amorphous InGaZnO4 with 6.9 OH/nm², band of the Si-H stretch of SiH3 bonded to O (the highest in wavenumber of 3 such; one mode per cell) at the reacting site after the step O-H* + SiH3(NiPr2) → O-SiH3* + HNiPr2, 1.2 nm² cell by DFT (PBEsol) (remark: one small patch, and a learned potential made the glass; the product may have lower forms) => mean length of the stretching bonds 1.496 Å
clean (110) surface of molybdenum, band of the symmetric Mo-C stretch of C bonded to three Mo and O (one mode per cell) at the reacting site after the step Ru(dmbd)(CO)3 → Ru(dmbd)(CO)2* + CO* (dmbd = 2,3-dimethylbutadiene), 1.1 nm² cell by r²SCAN+rVV10 (remark: the product may have lower forms) => mean length of the stretching bonds 2.104 Å, Cartesian force constant between the bond's two atoms (along the bond) 9.7 eV/Å², share of the named motion in the band 67 %
clean (111) surface of copper, band of the C-O stretch of CO bonded to Mo (the higher in wavenumber of 2 such; one mode per cell) at the reacting site after the step Mo(CO)6 → Mo(CO)5* + CO*, 0.9 nm² cell by r²SCAN+rVV10 (remark: the product may have lower forms) => mean length of the stretching bonds 1.146 Å, Cartesian force constant between the bond's two atoms (along the bond) 103.4 eV/Å²
amorphous SiO2 with 4.1 OH/nm², band of the Si-O stretch of O bonded to Hf and Si (mixed with the Si-O stretch of OH bonded to Si; the higher in wavenumber of 2 such; one mode per cell) at the reacting site after the step O-H* + (O)2Hf(C5H5)(NMe2)* → (O)3Hf(C5H5)* + HNMe2 (earlier: HfCp(NMe2)3 binds at O-H and loses NMe2 as HNMe2, then the grafted group loses NMe2 as HNMe2 to another O-H), 1.5 nm² cell by rev-vdW-DF2 (remark: one small patch, and a learned potential made the glass; the product may have lower forms) => mean length of the stretching bonds 1.629 Å
aminated monoclinic HfO2(001) covered with bridging NH2 (3.8 per nm²) and bridging OH (3.8 per nm²), band of the symmetric N-H stretch of NH2 bonded to two Hf (one mode per cell) at the reacting site before the step N-H* + SiMe3(NMe2) → N-SiMe3* + HNMe2, 1.1 nm² cell by DFT (PBEsol) => mean length of the stretching bonds 1.024 Å
β-Si3N4(0001) surface terminated with 6.0 NH2 and 6.0 NH per nm², band of the symmetric N-H stretch of NH2 bonded to Si (one mode per cell) at the reacting site before the step N-HfCl3* + N2H4 → N-HfCl2(NHNH2)* + HCl (earlier: HfCl4 binds at N-H and loses Cl as HCl), 1.5 nm² cell by r²SCAN+rVV10 => mean length of the stretching bonds 1.008 Å, Cartesian force constant between the bond's two atoms (along the bond) 43.0 eV/Å²
bare Co(0001), band of the Hf-Cl stretch of Cl bonded to Co and Hf (one mode per cell) at the reacting site after the step HfCl4 → HfCl3* + Cl*, 0.8 nm² cell by rev-vdW-DF2 (remark: the product may have lower forms) => mean length of the stretching bonds 2.390 Å
clean (111) surface of platinum, band of the Pt-O stretch of O bonded to Pt and Ru (mixed with the symmetric Pt-O stretch of O bonded to three Pt; 2 modes per cell) at the reacting site after the step RuO4 → RuO3* + O*, 1.1 nm² cell by DFT (PBEsol) (remark: the product may have lower forms) => mean length of the stretching bonds 2.022 Å